Calculated properties

[transition-state theory on HSE06-D3(BJ)//r2SCAN+rVV10] hydroxylated (101) surface of α-cristobalite SiO2, 4.9 OH nm⁻², all single silanols, reaction O-Hf(NEtMe)3* + MeNH2 → O-Hf(NHMe)(NEtMe)2* + HNEtMe (co-reactant's ligand exchange; following O-H* + Hf(NEtMe)4 → O-Hf(NEtMe)3* + HNEtMe; the grafted Hf is bonded to one O and one OH of the surface), 1.63 nm² surface cell (remark: r2SCAN+rVV10 missed its lab check on barriers; a barrierless path may exist; a lower path may exist): log10[k(100 °C)/s⁻¹], starting from the adsorbed state = 0.2, log10[k(200 °C)/s⁻¹], starting from the adsorbed state = 2.9, log10[k(300 °C)/s⁻¹], starting from the adsorbed state = 4.7, log10[k(400 °C)/s⁻¹], starting from the adsorbed state = 6.0
[transition-state theory on rev-vdW-DF2//r2SCAN+rVV10] H-covered Si(001)-2×1, strained by +3.0% in its plane, reaction H* + H* → H2(g) (recombinative desorption) at the two atoms of one dimer (Si-H and Si-H), 2.51 nm² cell (remark: r2SCAN+rVV10 missed its lab check on barriers): log₁₀ of the first-order rate constant for barrier crossing at 400 °C, in s⁻¹ = -4.8, log₁₀ of the first-order rate constant for barrier crossing at 600 °C, in s⁻¹ = -0.6, log₁₀ of the first-order rate constant for barrier crossing at 800 °C, in s⁻¹ = 2.0, log₁₀ of the first-order rate constant for barrier crossing at 1000 °C, in s⁻¹ = 3.9
[transition-state theory on rev-vdW-DF2//r2SCAN+rVV10] otherwise H-terminated Si(001)-(2×1), reaction SiH3* → SiH* + H2(g) (elimination from an adsorbed fragment; the group's H leaves with one of its own H atoms) at the two atoms of one dimer (Ge-SiH3 and Ge-H), 2.36 nm² surface cell (remark: not checked against measurements): log₁₀ of the first-order rate constant for barrier crossing at 400 °C, in s⁻¹ = -1.4, log₁₀ of the first-order rate constant for barrier crossing at 600 °C, in s⁻¹ = 2.0, log₁₀ of the first-order rate constant for barrier crossing at 800 °C, in s⁻¹ = 4.1, log₁₀ of the first-order rate constant for barrier crossing at 1000 °C, in s⁻¹ = 5.6
[transition-state theory on HSE06-D3(BJ)//r2SCAN+rVV10] otherwise clean Si(001)-(2×1) with one C substituent in the nearest equivalent top site unbonded to the site, reaction SiH2Cl* → SiHCl* + H* (decomposition of an adsorbed fragment; the group's H moves to a surface Si atom that is three or more bonds from its site, and its Si atom bonds to a surface C atom that is two bonds from its site) at the two atoms of one dimer (Si-SiH2Cl and Si-Cl), 2.36 nm² surface cell (remark: r2SCAN+rVV10 missed its lab check on barriers; a lower path may exist; its electronic state is in doubt; the reference surface relaxed to a lower form): log₁₀ of the first-order rate constant for barrier crossing at 400 °C, in s⁻¹ = 1.2, log₁₀ of the first-order rate constant for barrier crossing at 600 °C, in s⁻¹ = 3.8, log₁₀ of the first-order rate constant for barrier crossing at 800 °C, in s⁻¹ = 5.5, log₁₀ of the first-order rate constant for barrier crossing at 1000 °C, in s⁻¹ = 6.6